DFT results

Q: What does HSE give for the magnesium–fluorine complex (MgGa–FN) in wurtzite GaN (charge 0, spin 1/2, about C1 symmetry, nucleus: Ga with 4 N at 1.94 to 1.95 Å, 3.14 Å from the atom with the most spin) (remark: this charge is never the stable one)?
A: The quadrupole coupling eQVzz/h of ⁶⁹Ga is 2.49 MHz, the field-gradient asymmetry η is 0.59, the net spin on the atom (in its Voronoi cell) is 0.010 electrons, the net s spin on the atom (in its PAW sphere) is 0.004 electrons, the net p spin on the atom (in its PAW sphere) is 0.004 electrons and the net d spin on the atom (in its PAW sphere) is 0.002 electrons.